RPBE ΔSCF on r2SCAN+rVV10 geometries gives a surface Cu atom (bonded to 9 Cu, and to Mo of the adsorbate; level with the adsorbate-free surface's top heavy atom; one of 2 alike) beside the adsorbed product of the step Mo(CO)6 → Mo(CO)5* + CO* on Cu(111) (clean surface) (coverage 1.14 × 10¹⁴ cm⁻²) (remark: its lab check passed, but had no case like this; the product may have lower forms) a core-level Cu 2p3/2 binding energy (from the Fermi level, calibrated to one measured line) of 932.73 eV and a core-level Cu 2p3/2 binding-energy shift (relative to the substrate's own line) of -0.08 eV.